{"formula": "(110)-oriented silicon in which every top surface atom carries one H atom", "case": "etch step (*Si)SiF3 + HF(g) → *SiH + SiF4(g) (HF breaking the last Si-Si back bond; once the site has reacted with 2 HF), periodic slab with a lateral area of 1.25 nm²", "xc": "r²SCAN+rVV10", "remark": "may include the relief of strain in an etched pit", "zero-point contribution to ΔE_rxn from separated reactants to separated products [eV]": 0.02}
{"formula": "clean Si(001)-2×1", "case": "reaction NH3(g) → NH2* + H* (dissociative adsorption; NH2 goes to the Si atom and H to the Ge atom) at neighbouring atoms of two dimers in one row (bare Si and bare Ge), 2.36 nm² cell", "xc": "r²SCAN+rVV10", "remark": "a state with two lone dangling bonds may have a lower, spin-polarized form", "ZPE correction to the reaction energy, separated reactants → product [eV]": -0.02}